Calculated properties

Sc$_7$Ni$_3$ (space group P6$_3$mc, #186) | r²SCAN | E$_f$: -0.26 eV atom⁻¹